DFT results

## ZrGeSb (space group P4/nmm), -1% [001] uniaxial strain
PBEsol results
wavenumber of the lowest-lying optical phonon at the Brillouin zone centre (negative if imaginary): 100.6 cm^-1

## KScTi2O6 (space group Imm2)
SevenNet-0 (machine-learned potential) results
wavenumber of the lowest-lying optical phonon at the Brillouin zone centre (negative if imaginary): -155.5 cm^-1

## ScHgGaAl (space group Pmmm)
LDA results
formation energy per atom: -0.50 eV/atom

## ScHfTi2N4 (space group P2/m)
PBEsol results
calculated E_gap: 0.00 eV

## Hf2CoP (space group Amm2)
vdW-DF-cx results
electronic density of states near the Fermi level (within about 0.2 eV): 0.969 states/eV per atom
Fermi velocity averaged over the Fermi surface: 2.426 10⁵ m/s

## Au2CdSiSe4 (space group I-42m)
HSE06 results
calculated E_gap: 0.43 eV

## La2Sc2Sn2N (space group I4/mmm)
r²SCAN results
remark: doubtful
resistivity ρ at 300 K: 138.7 μΩ·cm

## Ti3Pt3Sn2Si (space group P3m1)
PBEsol results
formation energy per atom: -0.88 eV/atom

## ZnV2Te4 (space group C2/m)
r²SCAN results
formation energy per atom: -0.47 eV/atom

## VRuGa (space group I4mm)
PBEsol results
wavenumber of the lowest-lying optical phonon at the Brillouin zone centre (negative if imaginary): 189.6 cm^-1
phonon-limited in-plane resistivity ρab at room temperature: 20.89 μΩ·cm
ρc (phonon-limited, 300 K): 28.06 μΩ·cm
λ: 0.249
conduction-electron mean free path at room temperature: 7.218 nm

## ordered Hf0.5Ti1.5SiC3 (space group P3m1), biaxially strained by -1.5% in the (0001) plane
HSE06 results
calculated E_gap: 1.21 eV

## TlInTi2O7 (space group C2)
PBEsol results
K0: 123 GPa